When substitutional Ti on the Ta site in TaAs [I4₁md] (1 of 18 replaced) is calculated with DFT (r2SCAN), the a-axis length is 3.439 Å, the unit-cell edge length c is 11.72 Å, the ⟨d⟩ from the doped site to its 6 NNs is 2.595 Å and the ΔV_atom/V_atom is -0.171 %.
When the (1 0 1) surface of CrNi₅ [P4/mmm] (9.5 Å thick layer) is calculated with hybrid DFT (HSE06), the calculated band gap is 0.00 eV.
When BeHgS₂ [R3m] is calculated with DFT-PBEsol, the calculated largest gap near E_F is 0.834 eV and the calculated energy gap between occupied and unoccupied states is 0.834 eV.
When Cd substituting for Si in SiO2 [I-42d] (1 in 16) is calculated with PBEsol+SOC, the total magnetization of the cell is 1.998 Bohr magnetons, the largest on-site spin moment is 0.295 Bohr magnetons and the largest absolute orbital contribution to an atom's magnetic moment is 0.023 Bohr magnetons.
When a neutral P-on-Al antisite (site 3 of 3) in Al3B5N5P3 [P1] (32-atom cell) is calculated with sX-LDA, the calculated largest gap near E_F is 1.395 eV and the calculated energy gap between occupied and unoccupied states is 1.395 eV.
When a neutral vacancy on the Ta sublattice in TaZnAl₂ [P4/mmm] (32 atoms per supercell, pure elements as reference) is calculated with DFT (LDA) (remark: doubtful: it includes the strain energy of another functional's geometry), the formation enthalpy is -0.05 eV.
When ZnCPN [Fdd2] is calculated with PET-OMAD-S (machine-learned potential), the enthalpy of formation is 0.25 eV/atom.
When a neutral vacancy on the As sublattice in ZrNbCAs [P3̄m1] (32 atoms per supercell, pure elements as reference) is calculated with hybrid DFT (HSE06) (remark: doubtful: it includes the strain energy of another functional's geometry), the formation enthalpy is 3.15 eV.